Simulation summary

crystal; symmetry; case; method; remark; result
reaction in which peracetic acid oxidizes the Si–Ge bond of the SiGe model cluster SiH(GeH₃)(OH)–GeH₃ in water; -; 3 further explicit waters, etchant at 1 mol/L, multistep oxidation; ωB97M-V/SMD//B3LYP-D4; "this method missed its lab check; ωB97M-V's barriers for Ge and SiGe are far above those from measured etch rates"; "ΔG‡(25 °C, largest rise from reactants or any earlier minimum) 77.6 kJ mol⁻¹; log10 of the Eyring rate constant per bond (s⁻¹) at 25 °C and 1 M etchant -0.8; Eyring log(k_2/M⁻¹ s⁻¹) per bond at 25 °C and infinite dilution -0.8"
a-SiO₂ with an OH site density of 4.1 sites/nm²; -; benzotriazole adsorbed, 1.45 nm² cell; r2SCAN+rVV10; "not checked against measurements; one patch of a glass that a learned potential made; the slab has a lower form"; molecular adsorption energy, E(surface + molecule) − E(surface) − E(molecule) -1.44 eV
manganese-doped Hf₀.₅Zr₀.₅O₂ in the polar Pca2_1 phase, Mn on 9.38% of cation sites with compensating V_O on 4.69% of O sites; -; stress-free, one quasi-random Zr15Hf14Mn3O61 cell; PBEsol; not checked against measurements; "bulk modulus (Voigt–Reuss–Hill average) 189 GPa; G_VRH 81 GPa"
an isolated pair of neutral K and Ta atoms; -; lowest electronic state found; scalar-relativistic r2SCAN; -; "highest occupied molecular orbital energy at a separation of 0.7 Å -4.77 eV; highest occupied molecular orbital energy at a separation of 0.8 Å -5.09 eV; highest occupied molecular orbital energy at a separation of 0.9 Å -4.67 eV; highest occupied molecular orbital energy at a separation of 1 Å -4.54 eV; highest occupied molecular orbital energy at a separation of 1.1 Å -3.68 eV; highest occupied molecular orbital energy at a separation of 1.2 Å -4.13 eV"
Al; Fm-3m; step along [010] on the (100) surface, unreconstructed, one layer high, from the vicinal (701) surface with terraces 14.1 Å wide, for the Al atom with 6 neighbours within 3.41 Å; PBEsol; -; "outward relaxation perpendicular to the vicinal surface relative to the bulk-terminated position -0.15 Å; average change from bulk in the lengths of bonds to neighboring atoms -2.5 %"
the aqueous equilibrium [Cu(H2O)6]²⁺ + P2O7⁴⁻ ⇌ [Cu(P2O7)(H2O)3]²⁻ + 3 H2O; -; ligand, in any protonation state: pyrophosphate; PBE0-D3(BJ)/SMD//B3LYP-D4 with 12 explicit outer waters; "the same calculation in ωB97M-V/SMD missed its lab check; the method's mean absolute error on like measurements is 2.2 log units"; log stability constant (log₁₀ K) at 25 °C 17.4
neutral loss of NH₂ on electron ionization of gaseous SiF(NH₂)₂ (products: SiF(NH₂)⁺ + NH₂ + 2 e⁻); -; -; ωB97M-V//ωB97X-D3(BJ); not checked against measurements; thermodynamic threshold energy at 0 K 11.71 eV
clean (0001) facet of Ru; -; "reaction AlMe2(OiPr) → AlMe(OiPr)* + Me* (AlMe2(OiPr) = isopropoxodimethylaluminium) at a full inhibitor layer of acetylacetone (enol) (bound by Hacac → C5H7O2* + ½ H2; 2.5 per nm²), less one molecule per cell,, 1.57 nm² cell"; r2SCAN+rVV10; -; "Bader charge of the reacting Al atom at the transition state 2.48 e; Bader charge of the reacting C atom at the transition state -0.71 e"